Compound; Symmetry; Functional; Result
CuMg(SO4)2; #14; r2SCAN+U; "Λ50 (r2SCAN+U phonon BTE, 300 K) 20.4 nm; four-phonon contribution to the total scattering rate of heat-carrying phonons at 300 K (BTE, r2SCAN+U) 16.8 %"
KCoMn2O6; C2/m; r2SCAN+U; "Λ50 (r2SCAN+U phonon BTE, 300 K) 28.4 nm; four-phonon contribution to the total scattering rate of heat-carrying phonons at 300 K (BTE, r2SCAN+U) 9.8 %"
Ni9O14; #2; r2SCAN+U; "Λ50 (r2SCAN+U phonon BTE, 300 K) 85.4 nm; four-phonon contribution to the total scattering rate of heat-carrying phonons at 300 K (BTE, r2SCAN+U) 3.2 %"
NiGa2O4 (nickel gallate); #74; r2SCAN+U; "Λ50 (r2SCAN+U phonon BTE, 300 K) 247.9 nm; four-phonon contribution to the total scattering rate of heat-carrying phonons at 300 K (BTE, r2SCAN+U) 3.0 %"
FeSbO4 (iron antimonate); #60; r2SCAN+U; "Λ50 (r2SCAN+U phonon BTE, 300 K) 46.8 nm; four-phonon contribution to the total scattering rate of heat-carrying phonons at 300 K (BTE, r2SCAN+U) 2.9 %"
SrCu2O3; #65; r2SCAN+U; "Λ50 (r2SCAN+U phonon BTE, 300 K) 18.8 nm; four-phonon contribution to the total scattering rate of heat-carrying phonons at 300 K (BTE, r2SCAN+U) 6.0 %"
Ca2V3O8; #12; r2SCAN+U; "Λ50 (r2SCAN+U phonon BTE, 300 K) 31.5 nm; four-phonon contribution to the total scattering rate of heat-carrying phonons at 300 K (BTE, r2SCAN+U) 4.9 %"
Cu3MoO6; #1; r2SCAN+U; "Λ50 (r2SCAN+U phonon BTE, 300 K) 15.4 nm; four-phonon contribution to the total scattering rate of heat-carrying phonons at 300 K (BTE, r2SCAN+U) 8.0 %"
Sr2PbO4-type manganese orthogermanate; -; r2SCAN+U; "Λ50 (r2SCAN+U phonon BTE, 300 K) 20.9 nm; four-phonon contribution to the total scattering rate of heat-carrying phonons at 300 K (BTE, r2SCAN+U) 5.0 %"
Ni5O8; #166; r2SCAN+U; "Λ50 (r2SCAN+U phonon BTE, 300 K) 80.3 nm; four-phonon contribution to the total scattering rate of heat-carrying phonons at 300 K (BTE, r2SCAN+U) 2.5 %"
CuTi2O5; #15; r2SCAN+U; "Λ50 (r2SCAN+U phonon BTE, 300 K) 17.3 nm; four-phonon contribution to the total scattering rate of heat-carrying phonons at 300 K (BTE, r2SCAN+U) 7.6 %; r2SCAN+U lattice thermal conductivity divided by linear CTE at 300 K 0.79 MW/m"
Na2NiSnO4; #10; r2SCAN+U; "Λ50 (r2SCAN+U phonon BTE, 300 K) 25.1 nm; four-phonon contribution to the total scattering rate of heat-carrying phonons at 300 K (BTE, r2SCAN+U) 7.3 %"
Sr2Cu(PO4)2; C2/m; r2SCAN+U; "Λ50 (r2SCAN+U phonon BTE, 300 K) 14.3 nm; four-phonon contribution to the total scattering rate of heat-carrying phonons at 300 K (BTE, r2SCAN+U) 16.3 %"
Ac2Cu2O5; #46; r2SCAN+U; "Λ50 (r2SCAN+U phonon BTE, 300 K) 14.7 nm; four-phonon contribution to the total scattering rate of heat-carrying phonons at 300 K (BTE, r2SCAN+U) 11.4 %"
MgNiMnF6; #33; r2SCAN+U; "Λ50 (r2SCAN+U phonon BTE, 300 K) 32.6 nm; four-phonon contribution to the total scattering rate of heat-carrying phonons at 300 K (BTE, r2SCAN+U) 5.6 %"
BaZnMoF7; #14; r2SCAN+U; "Λ50 (r2SCAN+U phonon BTE, 300 K) 14.9 nm; four-phonon contribution to the total scattering rate of heat-carrying phonons at 300 K (BTE, r2SCAN+U) 9.9 %"